Simulation summary

formula & symmetry & case & method & remark & result \\
\hline
IrMnPt$_6$ & I4/mmm & - & SevenNet-l3i5 (machine-learned potential) & - & Voigt–Reuss–Hill shear modulus 76.92 GPa; VRH-averaged elastic modulus E 210.8 GPa; ω$_{max}$(Γ) of the simulation cell 202.8 cm-1; Poisson's ratio (Hill) 0.370; longitudinal wave velocity of the polycrystalline aggregate 4.398 km/s; transverse elastic wave velocity in the polycrystal 1.998 km/s \\
La$_2$Pt$_3$RhSn$_4$ & P$\bar{4}$m2 & - & BLYP & - & DOS within ~0.2 eV of E$_F$ 0.681 states/eV per atom \\
Ag$_3$C$_6$K$_2$Rb & C2/m & - & GGA-PBEsol & - & hole conductivity effective mass (directional harmonic mean) 0.986 m0 \\
ordered Ge$_{0.25}$Si$_{0.75}$O$_2$ & Cmmm & fixed SnSi$_3$O$_8$ cell & HSE & - & calculated bandgap 4.71 eV \\
HfMn$_2$MoO$_8$ & Cmmm & - & GGA-PBEsol & - & magnetic moment per atom 0.44 Bohr magnetons per atom \\
Al$_5$CoCu$_3$Ni & P4mm & - & MS-B86bl & - & calculated bandgap 0.00 eV \\
Pt$_2$S$_2$Se$_4$Sn & P3m1 & - & vdW-DF & doubtful: it includes the strain energy of another functional's geometry & ΔH$_f$ -0.27 eV per atom \\
CdInSb & R3m & - & r²SCAN & - & DOS within ~0.2 eV of E$_F$ 0.395 states/eV per atom \\